Computed values

crystal & symmetry & case & theory & remark & result \\
\hline
CsCl-type LiHg & Pm-3m & (110) surface, 4.6 Å film & DFT-LDA & - & density of states N(E) averaged over approximately E$_{F}$ ± 0.2 eV 0.572 states/eV per atom \\
ZrTaC2 & P4/mmm & (110) surface, 9.2 Å film & DFT (PBEsol) & - & density of states N(E) averaged over approximately E$_{F}$ ± 0.2 eV 0.227 states/eV per atom \\
hcp hafnium(11$\bar{2}$0) surface & P6$_{3}$/mmc, hexagonal & 8.0 Å film & DFT (PBE) & doubtful & density of states N(E) averaged over approximately E$_{F}$ ± 0.2 eV 0.795 states/eV per atom \\
intermetallic PtCu$_{5}$ & P$\bar{3}$m1, trigonal & - & DFT-LDA & - & density of states N(E) averaged over approximately E$_{F}$ ± 0.2 eV 0.329 states/eV per atom \\
MnP-type platinum monogermanide(001) surface & - & 9.1 Å film & DFT (PBE) & - & density of states N(E) averaged over approximately E$_{F}$ ± 0.2 eV 0.473 states/eV per atom \\
CdSiSeTe$_{2}$ & R3m, rhombohedral & sheet, 2 layers & optB88-vdW & - & density of states N(E) averaged over approximately E$_{F}$ ± 0.2 eV 0.436 states/eV per atom \\
L12 TiPd$_{3}$ & - & - & DFT (PBEsol) & doubtful & density of states N(E) averaged over approximately E$_{F}$ ± 0.2 eV 0.324 states/eV per atom \\
yttrium titanium silicide YTiSi & P4/nmm, tetragonal & (100)-oriented surface, 8.1 Å film & BLYP & - & density of states N(E) averaged over approximately E$_{F}$ ± 0.2 eV 1.134 states/eV per atom; DOS spin polarization near E$_{F}$ -1.34 %; highest spin moment of any atom 0.618 μ_B \\